Simulation summary

- amorphous-phase InGaZnO4, O atom (bonded to 1 In, 1 Ga and 1 Zn; to 1 In, 1 Ga and 2 Zn without the defect; 2.60 Å from the defect) at an O vacancy holding two H (charge +2; as one H on metal and a hydroxyl; the missing O was bonded to 1 In, 1 Ga and 1 Zn; nearest metals Zn at 1.9 Å, Ga at 2.0 Å, In at 2.5 Å, Ga at 2.7 Å and Ga at 3.1 Å): HSE06 on r2SCAN geometries (remark: such values missed their lab check; a learned potential made the glass) ¹⁷O quadrupolar coupling constant C_Q 5.50 MHz